Formula, System, Theory, Shortest Cl_ads–Pd_surf bond distance [Å]
chlorine adatom on a clean palladium (111) surface, surface coverage 0.95 /nm², r2SCAN+rVV10, 2.42